Simulation summary

Si(100)-(2×1):H with one H on each dimer atom, etch step (*Ge)2(*GeH)SiF + HF(g) + H2O(g) → (*Ge)2SiF2 + *GeH2 + H2O(g) (HF breaking the Si-Ge dimer bond, with H2O as the proton's relay; Ge in place of three of the site's Si neighbours), 1.18 nm² cell by r2SCAN+rVV10 (remark: this method missed its lab check on barriers; a higher saddle may lie on the way; a lower path may exist; the saddle covers only a later part of the step) -> activation energy from the adsorbed state 0.83 eV, transition state energy with respect to the separated reactants 0.00 eV
AlN(10-10) with NH2 on every surface Al and H on every surface N, one per atom, reaction N-AlEt2* + H → N-AlEt* + C2H6 (ligand's removal by a hydrogen atom; following N-H* + AlEt3 → N-AlEt2* + C2H6; the grafted Al is bonded to one N and one NH2 of the surface), 0.93 nm² cell by RPBE//r2SCAN+rVV10 (remark: not checked against measurements) -> activation energy from the adsorbed state 0.56 eV, E_TS relative to separated reactants 0.66 eV, energy barrier of the reverse surface reaction, from adsorbed products 2.53 eV, max(E_j − E_i) over all states i and later states j of the reaction path, including the desorbed state 0.66 eV
Si0.5Ge0.5(100)-(2×1), with one H on each dimer atom, reaction Si-H* + Hf(NMe2)4 → Si-Hf(NMe2)3* + HNMe2 (ligand exchange on a hydrogen-ended surface), 1.22 nm² cell by HSE06-D3(BJ)//r2SCAN+rVV10 (remark: not checked against measurements; a lower path may exist; one random arrangement of the alloy) -> activation energy from the adsorbed state 0.53 eV, E_TS relative to separated reactants -0.30 eV, energy barrier of the reverse surface reaction, from adsorbed products 0.42 eV, max(E_j − E_i) over all states i and later states j of the reaction path, including the desorbed state 0.53 eV
non-crystalline HfAl2O5, reaction Al-O + NH3 → Al-NH2 + H-O of one molecule with one Al-O bond, at one 1.83 Å bond picked for a low transition state and for a low product, with the attacked Al bonded to 4 O, and the leaving O to 2 Al and 1 Hf at angles of 109° and 132° to the bond by PBE0-D3(BJ) on r2SCAN+rVV10 geometries (remark: barely checked against measurements; a learned potential made the glass; other bonds change too; probably about 0.2 eV too low, to judge by coupled cluster on molecules; the search is unsure in glasses with a metal; includes the molecule's move from another atom, where it may react more easily) -> E_act with respect to the molecule's most favorable state next to the bond 0.84 eV
amorphous Si3N4 with surface densities of 4.3 NH2 and 4.3 NH per nm², reaction N-H* + Ru(EtCp)2 → N-Ru(EtCp)* + EtCpH (Ru(EtCp)2 = bis(ethylcyclopentadienyl)ruthenium) at a full inhibitor layer of HCOOH (bound by HCOOH + NH2* → CHO2* + NH3; 4.3 per nm²), less one molecule per cell,, 1.16 nm² cell by optB88-vdW//r2SCAN+rVV10 (remark: not checked against measurements; an unconfirmed saddle; crowded by its periodic images; its edge-sharing tetrahedra may be unusually reactive; one patch of a glass that a learned potential made; the slab has a lower form) -> activation barrier from the adsorbed state 2.90 eV
bare Ir(111), reaction SiMe3(NMe2) → C5H14NSi* + H* (by C-H scission; SiMe3(NMe2) = (dimethylamino)trimethylsilane), 1.02 nm² cell by rev-vdW-DF2//r2SCAN+rVV10 (remark: r2SCAN+rVV10 missed its lab check on barriers) -> activation barrier from the adsorbed state 0.47 eV, E_TS relative to the separated reactants -0.61 eV
pristine InP(110) surface, etch step *InF + F2(g) → *InF-F + F (on 1 P) (F2 splitting its F-F bond; once the site has reacted with 1 F2), 1.47 nm² cell by rev-vdW-DF2//r2SCAN+rVV10 (remark: not checked against measurements; a barrierless path may exist; a higher saddle may lie on the way; a lower path may exist; the saddle covers only a later part of the step) -> activation barrier relative to the initial state 0.13 eV, transition state energy with respect to the separated reactants -5.63 eV
β-ZrF4(100) with one added ZrF4 unit, ligand transfer F* + Al(CH3)3 → CH3* + AlF(CH3)2, which hands CH3 to the added Zr atom (originally bonded to 6 F), 1.54 nm² cell by RPBE//r2SCAN+rVV10 (remark: r2SCAN+rVV10 missed its lab check on barriers; a lower path may exist) -> activation energy from the adsorbed state 0.67 eV, transition state energy with respect to the separated reactants 0.37 eV, transition-state energy relative to the adsorbed products 0.98 eV
4H-SiC(000-1) with all other sites capped by H, reaction SiH2(g) + CH3* → CH2(SiH3)* (insertion in a surface bond) at a surface C atom, a neighbouring C bears H, 0.98 nm² cell by RPBE//r2SCAN+rVV10 (remark: not checked against measurements) -> activation energy from the adsorbed state 0.84 eV, reverse barrier 2.49 eV
pristine TiN(100), reaction [C5H4N]* + Ru(PhEt)(Et-chd) → [C5H4N]Ru(PhEt)* + Et-chd (Ru(PhEt)(Et-chd) = (1-ethyl-1,4-cyclohexadiene)(ethylbenzene)ruthenium) at a full inhibitor layer of pyridine (bound by pyridine → C5H4N* + ½ H2; 4.5 per nm²), less one molecule per cell,, 1.78 nm² cell by r2SCAN+rVV10 (remark: not checked against measurements; from a constrained structure, not a true saddle; its electronic state is in doubt) -> activation barrier from the adsorbed state 5.28 eV
α-AlF3(01-12) with one added AlF3 unit, ligand transfer F* + GaCl3 → Cl* + GaFCl2, which hands Cl to the added Al atom (originally bonded to 5 F), 1.92 nm² cell by r2SCAN+rVV10 (remark: this method missed its lab check on barriers; a higher saddle may lie on the way; a lower path may exist; the barrier may be largely the molecule's release from another site) -> activation energy from the adsorbed state 2.07 eV, transition state energy with respect to the separated reactants 0.05 eV, transition-state energy relative to the adsorbed products 1.05 eV, largest cumulative energy rise from any state to a later one on the reaction and desorption pathway 2.69 eV
amorphous SiBCN with 8% H (modelled as Si28B24N54C8H10), reaction Si-N + NH3 → Si-NH2 + H-N of one molecule with one Si-N bond, at the bond with the lowest transition state found by r2SCAN+rVV10 (remark: barely checked against measurements; the glass is a bond-switching model; this glass's gap and easiest reactions may be those of defects; probably about 0.2 eV too low, to judge by coupled cluster on molecules) -> E_act with respect to the molecule's most favorable state next to the bond 0.66 eV
bare Ru(0001) surface, reaction thiophene → C4H4S* (with its ring open), 1.01 nm² cell by r2SCAN+rVV10 (remark: this method missed its lab check on barriers) -> activation barrier from the adsorbed state 0.24 eV, E_TS relative to the separated reactants -2.72 eV
hydroxylated monoclinic ZrO2 (-111) surface with a bridging OH density of 4.5 nm⁻², reaction O-H* + MoO2Cl2 → O-MoO2Cl* + HCl, 1.33 nm² cell by r2SCAN+rVV10 (remark: this method missed its lab check on barriers; a higher saddle may lie on the way; includes a rearrangement of the surface; the saddle covers only part of the step) -> activation barrier from the adsorbed state 0.50 eV
α-cristobalite SiO2(101) with 4.9 single silanols per nm², reaction O-BCl2* + H2O + H2O → O-BCl(OH)* + HCl + H2O (co-reactant's ligand exchange; following O-H* + BCl3 → O-BCl2* + HCl; the grafted B is bonded to one O of the surface), 1.63 nm² cell by ωB97M-V//r2SCAN+rVV10 with a CCSD(T) cluster correction (remark: r2SCAN+rVV10 missed its lab check on barriers) -> activation energy from the adsorbed state 0.37 eV, E_TS relative to separated reactants -1.14 eV, energy barrier of the reverse surface reaction, from adsorbed products 0.17 eV, max(E_j − E_i) over all states i and later states j of the reaction path, including the desorbed state 1.00 eV
unmodified (-111) face of monoclinic-phase HfO2, ligand transfer O* + BF3 → O-BF2* + F*, which hands F to a top Hf atom (originally bonded to 6 O), 1.31 nm² cell by ωB97M-V//r2SCAN+rVV10 (remark: not checked against measurements; a higher saddle may lie on the way; the saddle covers only a later part of the step) -> activation energy from the adsorbed state 0.45 eV, transition state energy with respect to the separated reactants -2.17 eV
clean GaAs(111)B-2×2, reaction PH3(g) → PH2* + H* (dissociative adsorption) at two atoms of one trimer (bare As and bare As), 1.66 nm² cell by HSE06-D3(BJ)//r2SCAN+rVV10 (remark: r2SCAN+rVV10 missed its lab check on barriers) -> activation energy from the adsorbed state 1.62 eV, E_TS relative to separated reactants 1.23 eV, reverse barrier 1.44 eV, overall barrier height, largest energy difference between any state and a later, higher one 1.62 eV
Si(001)-2×1 surface with a single subsurface P atom beneath the reactive site, otherwise clean, reaction Cl* + H* → HCl(g) (recombinative desorption) at neighbouring atoms of two dimers in one row (Si-Cl and Si-H), 2.36 nm² cell by rev-vdW-DF2//r2SCAN+rVV10 (remark: r2SCAN+rVV10 missed its lab check on barriers; no saddle was found) -> energy barrier 2.63 eV
(100)-oriented HfF4 surface, ligand transfer F* + B(CH3)3 → CH3* + BF(CH3)2, which hands CH3 to a top Hf atom (originally bonded to 6 F), 1.52 nm² cell by ωB97M-V//r2SCAN+rVV10 (remark: r2SCAN+rVV10 missed its lab check on barriers) -> activation energy from the adsorbed state 0.43 eV, transition state energy with respect to the separated reactants 0.03 eV, transition-state energy relative to the adsorbed products 0.23 eV, largest cumulative energy rise from any state to a later one on the reaction and desorption pathway 1.05 eV
fluorinated In2O3(111) surface of the bixbyite phase at a F coverage of 3.4 nm⁻², ligand transfer F* + HCl → Cl* + HF, which hands Cl to a top In atom (originally bonded to 3 O and 3 F), 1.78 nm² cell by ωB97M-V//r2SCAN+rVV10 (remark: r2SCAN+rVV10 missed its lab check on barriers; a barrierless path may exist) -> activation energy from the adsorbed state 0.40 eV, transition state energy with respect to the separated reactants 0.20 eV, transition-state energy relative to the adsorbed products 1.63 eV, largest cumulative energy rise from any state to a later one on the reaction and desorption pathway 1.00 eV
bare W(110) surface, reaction HfCp(OMe)3 → Hf(C5H5)(OMe)2* + OMe* (HfCp(OMe)3 = (cyclopentadienyl)trimethoxohafnium), 1.13 nm² cell by optB88-vdW//r2SCAN+rVV10 (remark: r2SCAN+rVV10 missed its lab check on barriers) -> activation barrier from the adsorbed state 0.55 eV, E_TS relative to the separated reactants -2.82 eV
H-terminated Ge(100)-(2×1) (one H per dimer atom), etch step (*Ge)2(*GeH)GeF + HF(g) + H2O(g) → (*Ge)(*GeH)GeF2 + *GeH + H2O(g) (HF breaking the Ge-Ge back bond, with H2O as the proton's relay), 1.28 nm² cell by r2SCAN+rVV10 (remark: this method missed its lab check on barriers) -> activation energy from the adsorbed state 1.64 eV, TS energy relative to isolated reactants 0.52 eV, backward activation energy E_a,b (adsorbed products as reference) 1.01 eV
amorphous Nb2O5, reaction Nb-O + H2O → Nb-OH + H-O of one molecule with one Nb-O bond, at one 1.91 Å bond picked as typical, with the attacked Nb bonded to 5 O, and the leaving O to 2 Nb at an angle of 151° to the bond by r2SCAN on r2SCAN+rVV10 geometries (remark: barely checked against measurements; a learned potential made the glass; other bonds change too; probably about 0.2 eV too low, to judge by coupled cluster on molecules; the search is unsure in glasses with a metal; includes the molecule's move from another atom, where it may react more easily; the attacked bond doesn't fully break) -> E_act with respect to the molecule's most favorable state next to the bond 1.47 eV
amorphous Al2O3 with 7.2×10¹⁴ OH/cm², reaction SiMe(NMe2)3 → SiMe(NMe2)2* + NMe2* (SiMe(NMe2)3 = tris(dimethylamino)(methyl)silane), 1.11 nm² cell by r2SCAN+rVV10 (remark: this method missed its lab check on barriers; a lower path may exist; one patch of a glass that a learned potential made; the slab has a lower form) -> activation barrier from the adsorbed state 1.73 eV, E_TS relative to the separated reactants 0.55 eV